When FeBr2 (P-3m1) is measured, a = 3.75, c = 6.18 Å (CdI2 type (C6)). Calculations on trigonal FeBr2 (P-3m1) with r2SCAN0 yield a lattice constant a of 3.785 Å and a c-axis length of 6.516 Å.
Calculations on orthorhombic BaV2O6·H2O (P2_12_12_1) with r2SCAN+rVV10 yield a lattice constant a of 7.343 Å, a lattice parameter b of 8.982 Å and a c-axis length of 9.514 Å.